First-principles data

Task: estimate the r2SCAN meta-GGA result for the Mössbauer hyperfine parameters of 193Ir in RuIrTe₄ (P2/m).
Answer: quadrupole splitting (Ir) -1.63 mm/s, field gradient Vzz (Ir) -9.94 ×10²¹ V/m² and field gradient's asymmetry (Ir) 0.62

Q: What does r2SCAN meta-GGA give for the Mössbauer hyperfine parameters of 197Au in NaAuGe (Imm2)?
A: The quadrupole splitting (Au) is 2.57 mm/s, the field gradient Vzz (Au) is 24.2 ×10²¹ V/m² and the field gradient's asymmetry (Au) is 0.02.

Task: estimate the r2SCAN meta-GGA result for the Mössbauer hyperfine parameters of 197Au in Pt₂AuZn₂ (P4/mbm).
Answer: quadrupole splitting (Au) 0.80 mm/s, field gradient Vzz (Au) 7.50 ×10²¹ V/m² and field gradient's asymmetry (Au) 0.00

Task: estimate the r2SCAN meta-GGA result for the Mössbauer hyperfine parameters of 197Au in Y₂RuAuC (P4/mmm).
Answer: quadrupole splitting (Au) 0.28 mm/s, field gradient Vzz (Au) 2.66 ×10²¹ V/m² and field gradient's asymmetry (Au) 0.00

Q: What does r2SCAN meta-GGA give for the Mössbauer hyperfine parameters of 193Ir in Ca₂IrSi₂ (P4/mbm)?
A: The quadrupole splitting (Ir) is 5.95 mm/s, the field gradient Vzz (Ir) is 38.6 ×10²¹ V/m² and the field gradient's asymmetry (Ir) is 0.00.

Q: What does r2SCAN+rVV10 give for the Mössbauer hyperfine parameters of 197Au in C₁₀H₁₈AuClCuN₄O₄ (C222₁)?
A: The quadrupole splitting (Au) is -10.10 mm/s, the field gradient Vzz (Au) is -95.2 ×10²¹ V/m² and the field gradient's asymmetry (Au) is 0.03.

Task: estimate the r2SCAN meta-GGA result for the Mössbauer hyperfine parameters of 197Au in Pt₆AuB₃ (P1).
Answer: quadrupole splitting (Au) -1.50 mm/s, field gradient Vzz (Au) -12.4 ×10²¹ V/m² and field gradient's asymmetry (Au) 0.95

Task: estimate the r2SCAN meta-GGA result for the 193Ir Mössbauer spectrum of IrGa2 (Pnma).
Answer: quadrupole splitting (Ir) -2.64 mm/s, field gradient Vzz (Ir) -17.1 ×10²¹ V/m² and field gradient's asymmetry (Ir) 0.09

Q: What does r2SCAN meta-GGA give for the 193Ir Mössbauer spectrum of Ti8IrSn2 (Immm)?
A: The quadrupole splitting (Ir) is 4.07 mm/s, the field gradient Vzz (Ir) is 26.3 ×10²¹ V/m² and the field gradient's asymmetry (Ir) is 0.11.

Task: estimate the r2SCAN meta-GGA result for the Mössbauer hyperfine parameters of 193Ir in FeGaIrO₆ (P3̄1c).
Answer: quadrupole splitting (Ir) 0.94 mm/s, field gradient Vzz (Ir) 6.03 ×10²¹ V/m² and field gradient's asymmetry (Ir) 0.30

Q: What does r2SCAN+rVV10 give for the Mössbauer hyperfine parameters of 193Ir in Tl₃IrCl₆ (P2₁/c)?
A: The quadrupole splitting (Ir) is 0.22 mm/s, the field gradient Vzz (Ir) is 1.25 ×10²¹ V/m² and the field gradient's asymmetry (Ir) is 0.92.

Task: estimate the r2SCAN meta-GGA result for the 197Au Mössbauer spectrum of Au4Sn3 (I-43d).
Answer: quadrupole splitting (Au) 0.50 mm/s, field gradient Vzz (Au) 4.67 ×10²¹ V/m² and field gradient's asymmetry (Au) 0.00

Q: What does r2SCAN meta-GGA give for the Mössbauer hyperfine parameters of 197Au in PtAuZn₂ (Cmmm)?
A: The quadrupole splitting (Au) is -1.93 mm/s, the field gradient Vzz (Au) is -17.4 ×10²¹ V/m² and the field gradient's asymmetry (Au) is 0.52.

Task: estimate the r2SCAN meta-GGA result for the Mössbauer hyperfine parameters of 197Au in Ti₂CuAu (P4mm).
Answer: quadrupole splitting (Au) -1.81 mm/s, field gradient Vzz (Au) -17.1 ×10²¹ V/m² and field gradient's asymmetry (Au) 0.00

Task: estimate the r2SCAN+rVV10 result for the 197Au Mössbauer spectrum of Cs6Au2IBr3 (C2/m).
Answer: quadrupole splitting (Au) 0.09 mm/s, field gradient Vzz (Au) 0.77 ×10²¹ V/m² and field gradient's asymmetry (Au) 0.79

Task: estimate the r2SCAN+rVV10 result for the Mössbauer hyperfine parameters of 197Au in Mg₂AuInSe₄ (I4̄2m).
Answer: quadrupole splitting (Au) 0.28 mm/s, field gradient Vzz (Au) 2.68 ×10²¹ V/m² and field gradient's asymmetry (Au) 0.00